Calculations on the decomposition of surface-bound H$_{2}$O to surface-bound OH and hydrogen adatom on Ir(111) with rev-vdW-DF2 (remark: this method missed its lab check) yield an activation barrier from the adsorbed reactant of 0.79 eV and an energy of the transition state relative to the gas-phase reactant of 0.26 eV.

With r²SCAN+rVV10, we obtain for the reaction ZrCp(NMe2)3 → ZrC11H23N3* (in which the surface's N-Si bond parts; ZrCp(NMe2)3 = (cyclopentadienyl)tris(dimethylamido)zirconium) on amorphous Si3N4 with 4.3 NH2 and 4.3 NH per nm² (1.16 nm² cell) (remark: one patch of a glass that a learned potential made; the slab has a lower form) a Bader charge of the reacting Si atom at the transition state of 3.06 e.

Calculations on AlEt3 adsorbed on bare CoSi2(111), ending in a Si-Co-Si trilayer (undissociated, 0.91 molecules/nm²) with r²SCAN+rVV10 (remark: at best metastable, as a reacted form is lower in r2SCAN+rVV10) yield a net Bader charge on the adsorbate of 0.37 e and a work function change on adsorption of -0.64 eV.

Calculations on C on Si's site next to interstitial H in diamond cubic Si [Fd-3m] (net spin 0 μB at charge +1 and 1 μB at charge 0) with HISS + one-dimensional multiphonon theory with HSE06 coupling (remark: such values missed their lab check badly, and real capture can be far faster) yield a direct multiphonon capture cross-section at 300 K (hole capture at charge 0) of 2.6e-16 cm².

Calculations on GaCl(OH)(g) dissociating to GaCl(g) and OH(g) with B2GP-PLYP-D3(BJ)//ωB97X-D3(BJ) (remark: not checked against measurements) yield a bond dissociation energy at 0 K of 2.07 eV.

Calculations on Mg-doped tetragonal (P42/nmc) ZrO$_{2}$ with Mg on 6.25% of cation sites and compensating vacancies on 3.12% of O sites (Zr$_{30}$Mg$_{2}$O$_{62}$ SQS supercell, one configuration, matched to the polar phase's (111) plane at -2% biaxial strain, own lowest-energy orientation) with HSE06 on r²SCAN+rVV10 geometries (remark: not checked against measurements) yield a calculated band gap (counting any defect levels) of 5.66 eV.

Calculations on the gas-phase ion-pair formation e⁻ + AlH(NHtBu) → AlH⁻ + NHtBu⁺ (rearranged) + e⁻ with B2GP-PLYP-D3(BJ)//ωB97X-D3(BJ) (remark: not checked against measurements) yield a thermochemical threshold energy at 0 K of 7.67 eV.

Calculations on Si-Si bond oxidation by peracetic acid in water (Si cluster model SiH$_{2}$(OH)-SiH$_{2}$OH) (3 extra explicit H2O, [etchant] = 1 M, multistep oxidation pathway) with ωB97M-V/SMD//B3LYP-D4 (remark: this method missed its lab check) yield a gas-phase electronic part of the Gibbs energy barrier at 25 °C of -1.6 kJ/mol, a continuum solvation part of the Gibbs energy barrier at 25 °C of 7.3 kJ/mol, a zero-point part of the Gibbs energy barrier at 25 °C of 9.3 kJ/mol, a thermal enthalpy part of the Gibbs energy barrier at 25 °C of -5.2 kJ/mol and an entropic (-TΔS) part of the Gibbs energy barrier at 25 °C of 63.6 kJ/mol.